Computed values

When InGaC3N6 [R3c, rhombohedral] is calculated with PBEsol, the density ρ is 3.616 g cm⁻³, the avg. NN distance r_NN is 1.389 Å, the unit cell dimension a is 5.852 Å, the c-axis length is 28.30 Å, the average bond length from Ga to its 6 closest atoms is 2.069 Å and the average bond length from In to its 6 closest atoms is 2.231 Å.
When SrGaAl2As [P3m1] is calculated with PBEsol, the cell volume per atom is 23.2 Å³ per atom.
When a neutral H interstitial in Ti2CSn MAX phase [P63/mmc] (32-atom cell, from the pure elements) is calculated with AM05 (remark: doubtful: it includes the strain energy of another functional's geometry), the E_f is 0.56 eV.
When a substitutional Sn impurity at the Ge site (next to 1 Ge, 4 Si and 5 W) in WGeSi [Amm2, orthorhombic] (12.5% Sn doping) is calculated with PBEsol, the N(E) within ~0.4 eV of E_F is 0.216 states/eV per atom.